Computed values

tetragonal Al1 Ta1 Y1 (P4/nmm), (100) face, t_film = 4.1 Å by DFT (PBEsol) => near-Fermi-level density of states (DOS, window half-width ≈ 0.2 eV) 1.087 states/eV per atom
tetragonal Ag1 La5 Mg4 (P4/mmm), neutral Mg on the Ag site (Mg_Ag), calculated in a cell of 40 atoms by r2SCAN meta-GGA => avg. 1NN radial relaxation around the defect (+ outward, − inward) 0.085 Å, maximum host-atom displacement 0.117 Å
MoCu2Al6 (P-3m1) by HSE06 hybrid DFT => near-Fermi-level density of states (DOS, window half-width ≈ 0.4 eV) 0.298 states/eV per atom
cubic Li3 O12 Sr1 Ta4 (Im3̄), Au replacing Li (Au_Li), sublattice concentration 1/6 by DFT (PBEsol) => near-Fermi-level density of states (DOS, window half-width ≈ 0.4 eV) 0.143 states/eV per atom
orthorhombic As1 B2 Nb5 (Fmmm), neutral interstitial N atom (Nᵢ), calculated in a cell of 32 atoms by AM05 => near-Fermi-level density of states (DOS, window half-width ≈ 0.4 eV) 0.342 states/eV per atom
cubic Ga2 La5 Ru3 (I2₁3), Zn replacing Ga (Zn_Ga), sublattice concentration 1/8 by r2SCAN+D3(BJ)-ATM => substitution energy E_sub 0.63 eV
rhombohedral F2 O2 U1 (R3̄m), two-dimensional structure, 2 ML by rVV10+SOC => EA 7.17 eV
Al2 Ni1, (100) thin film, t_film ≈ 8 Å, surface ∥ parent {100}_tet, Si replacing the outermost Al by HSE06 hybrid DFT (remark: doubtful) => near-Fermi-level density of states (DOS, window half-width ≈ 0.2 eV) 0.196 states/eV per atom
rhombohedral Mo1 Ni2 Si3 (R3m), (112̄0) face, t_film = 3.7 Å by r2SCAN meta-GGA => near-Fermi-level density of states (DOS, window half-width ≈ 0.2 eV) 0.577 states/eV per atom
zinc-blende ZnS (F-43m), Te substituting for Zn, 1 in 16 by r2SCAN meta-GGA => substitution energy E_sub 4.21 eV
CrGaF4 (C2/c) by r2SCAN meta-GGA => maximum atom-resolved spin moment 2.553 μ_B
O4 Ta1 Ti1, (010) thin film, around 11 Å in thickness, indices relative to the ordered structure's axes, outermost O exchanged for S by r2SCAN meta-GGA => magnetization M 0.17 μB/atom
monoclinic Ca1 Pb1 Se4 Sr2 (P2/m) by MACE-MPA-0 (machine-learned potential) => compression modulus 44 GPa
tetragonal Ga1 Mn1 Ni1 Pd1 (I4̄m2), (100) face, t_film = 9.5 Å by HSE06 hybrid DFT => near-Fermi-level density of states (DOS, window half-width ≈ 0.2 eV) 0.345 states/eV per atom, spin polarization around the Fermi energy -5.96 %, maximum atom-resolved spin moment 4.543 μ_B
Pd5Se8 (I-4m2), neutral Se vacancy (3-fold site), 26-atom cell by DFT-LDA => near-Fermi-level density of states (DOS, window half-width ≈ 0.4 eV) 0.471 states/eV per atom
Mg2Au3Ag3 (Immm) by PET-OMat-S (machine-learned potential) => frequency of the lowest Γ-point optical mode (negative values denote imaginary frequencies) 14.52 cm⁻¹
monoclinic Sn1 Y2 Zn1 (P2₁/m), (010) face, t_film = 6.3 Å by r2SCAN+D3(BJ)-ATM => near-Fermi-level density of states (DOS, window half-width ≈ 0.2 eV) 0.842 states/eV per atom
tetragonal Ba4 Ge1 N8 Si3 (P4̄) by HSE06 hybrid DFT => ρ_calc 5.801 g/cm³, average nearest-neighbor distance 2.013 Å, lattice constant a 5.573 Å, lattice constant c 7.541 Å, mean bond length at the Si site for 4-fold coordination 1.752 Å, mean bond length at the Ge site for 4-fold coordination 1.849 Å
Ca2MgPt4Al3 (P-4m2), neutral Pt vacancy (site 3 of 3), 40-atom cell by r2SCAN+SOC => near-Fermi-level density of states (DOS, window half-width ≈ 0.4 eV) 0.399 states/eV per atom
trigonal Ga2 Hf1 N2 V3 (P3m1) by r2SCAN meta-GGA => near-Fermi-level density of states (DOS, window half-width ≈ 0.4 eV) 0.652 states/eV per atom
BaAgZn2 (R-3m), neutral B interstitial, 32-atom cell, from the pure elements by HSE06 hybrid DFT (remark: doubtful: it includes the strain energy of another functional's geometry) => formation energy E_f 1.86 eV
tetragonal Cd2 O1 S1 (I4̄2d) by r2SCAN meta-GGA => volume per atom 20.5 Å³/atom
Bi2S2Se (Immm) by HSE06 hybrid DFT => theoretical bandgap 1.23 eV
tetragonal Ga1 Pd2 Sr1 Zn1 (I4̄m2), neutral Sr monovacancy (V_Sr), calculated in a cell of 25 atoms by r2SCAN+SOC => near-Fermi-level density of states (DOS, window half-width ≈ 0.4 eV) 0.402 states/eV per atom
monoclinic Co3 Ge3 Pd1 Si1 (Cm) by HSE06 hybrid DFT => theoretical bandgap 0.00 eV
double perovskite In₂MnNiO₆, (010) face, t_film = 8.0 Å by vdW-DF2 (remark: doubtful: it includes the strain energy of another functional's geometry) => γ_surf 1.22 J/m²
tetragonal Al5 Fe4 Ni1 (P4/mmm), (110) face, t_film = 4.0 Å by DFT (PBEsol) => magnetization M 0.82 μB/atom
hexagonal Br12 La3 Pu1 (P6̄) by BEEF-vdW => magnetization M 0.31 μB/atom
tetragonal Ni4 P2 Zr1 (P4₂/mnm), neutral Zr monovacancy (V_Zr), pure-element reservoirs, 28-atom supercell by r2SCAN+rVV10 => formation energy E_f 3.82 eV
tetragonal As4 Cd1 Si2 Zn1 (I4̄) by PET-MAD-S 1.6+D3(BJ) (machine-learned potential) => enthalpy of formation -0.22 eV/atom
tetragonal Co1 Fe1 Mn1 Pd1 (P4mm) by r2SCAN meta-GGA => near-Fermi-level density of states (DOS, window half-width ≈ 0.4 eV) 0.674 states/eV per atom, spin polarization around the Fermi energy -48.54 %, maximum atom-resolved spin moment 3.540 μ_B
tetragonal Al1 In1 N4 Sc2 (P4mm) by HISS => theoretical bandgap 1.80 eV